First-principles data

Lu2O3(110) [Ia-3] with an Y2O3(110) [Ia-3] overlayer by r2SCAN+rVV10 -> work of separation 3.35 J/m2, shortest film–substrate distance 2.19 Å, interface dipole (ID) -0.676 eV
BaSi2O5(100) [Pnma] with a BaCl2(001) [Pnma] overlayer by r2SCAN+rVV10 -> work of separation 0.838 J/m2, shortest film–substrate distance 2.66 Å, interface dipole (ID) 1.26 eV
Mo2N(101) [I41/amd] on CdF2(111) [Fm-3m] by r2SCAN+rVV10 with HSE06 band edges (remark: this method failed a lab check: a barrier's change between two metals on one substrate) -> Schottky barrier height for electrons 0.0507 eV, Schottky barrier height for holes 5.17 eV
junction between InAsSb (6.25% Sb) and AlAsSb (50% Sb) on AlAs0.5Sb0.5(001) by HSE06 + SOC -> band offset CBM(AlAs0.5Sb0.5) − CBM(InAs0.9375Sb0.0625) 1.07 eV, band offset VBM(InAs0.9375Sb0.0625) − VBM(AlAs0.5Sb0.5) 0.268 eV, calculated band gap Eg of InAs0.9375Sb0.0625 0.224 eV, calculated band gap Eg of AlAs0.5Sb0.5 1.57 eV
Fm-3m LuS(100) on Fm-3m MgS(100), fit 2 by r2SCAN+rVV10 -> shortest film–substrate distance 2.99 Å, interface dipole (ID) -0.159 eV
Ti-ended Ti2SC(0001) (211 MAX type)–Re(0001) interface by r2SCAN+rVV10 -> work of separation 4.93 J/m2, work of adhesion (capped at twice the metal surface energy) 4.93 J/m2, equilibrium contact angle 57.5 °, equilibrium interface separation deq 2.32 Å
ZnTe(100) [F-43m] deposited on PbSe(100) [Fm-3m], coincidence cell 2 by r2SCAN+rVV10 with HSE06 band edges -> band offset VBM(ZnTe) − VBM(PbSe) 0.0217 eV, band offset CBM(ZnTe) − CBM(PbSe) 1.74 eV
Si0.59375Ge0.40625/Si0.875Ge0.125 on Si0.875Ge0.125(001) by HSE06 + SOC -> band offset CBM(Si0.875Ge0.125) − CBM(Si0.59375Ge0.40625) -0.115 eV, band offset VBM(Si0.59375Ge0.40625) − VBM(Si0.875Ge0.125) 0.295 eV, calculated band gap Eg of Si0.59375Ge0.40625 0.892 eV, calculated band gap Eg of Si0.875Ge0.125 1.07 eV
Ba3SiO5(112) [I4/mcm] with an YAlO3(100) [Pnma] overlayer by r2SCAN+rVV10 -> work of separation 1.03 J/m2, shortest film–substrate distance 2.13 Å, interface dipole (ID) 2.05 eV
Nb(110) [Im-3m] on CaO(100) [Fm-3m], coincidence cell 2 by r2SCAN+rVV10 with HSE06 band edges (remark: this method failed a lab check: a barrier's change between two metals on one substrate) -> Schottky barrier height for electrons 1.24 eV, Schottky barrier height for holes 4.08 eV
Ti on top of Ga2AsSb(110) by DFT-r2SCAN -> interface energy per unit area -0.816 J/m2
CaS(100) [Fm-3m] with a W(100) [Im-3m] overlayer by r2SCAN+rVV10 -> shortest film–substrate distance 2.55 Å, interface dipole (ID) 2.19 eV
TiNBr on CdPSe3 by r2SCAN+rVV10 with HSE06 band edges -> band offset CBM(TiNBr) − CBM(CdPSe3) -1.48 eV
HfSi gate on a-ZrO2 by DFT-r2SCAN (remark: a learned potential made the glass; this method failed a lab check: effective work function on HfO₂) -> effective workfunction Φ_eff 3.79 eV
NaI(110) [Fm-3m] deposited on TmNiSb(110) [F-43m], coincidence cell 2 by r2SCAN+rVV10 with HSE06 band edges (remark: 4f levels left out) -> band offset VBM(NaI) − VBM(TmNiSb) -3.35 eV, band offset CBM(NaI) − CBM(TmNiSb) 0.737 eV
F-43m GaN(100) on Pmc21 ScAlN2(010) [wurtzite (10-10)] by r2SCAN+rVV10 -> work of separation 3.05 J/m2, shortest film–substrate distance 1.78 Å, interface dipole (ID) 2.01 eV